Calculated properties

Compound, Symmetry, System, Functional, Remark, Result
silica (SiO2), P21/c, -2.25% biaxial strain in the (100) plane, PBEsol, -, elastic strain energy 1.353 meV per atom; mean biaxial stress (tension positive) -0.763 GPa
intermetallic Ca3YPt4, I4/mmm, -, HSE06, without LO-TO splitting, highest Γ-point phonon frequency 253 cm⁻¹